HSE06 hybrid DFT predicts that Ni10Au2InCo3 in Pmmm (remark: doubtful: it includes the strain energy of another functional's geometry) has a formation energy referenced to the I4/mmm phases of Ni5AuIn2 and Ni5AuCo2 of 34.82 meV/atom.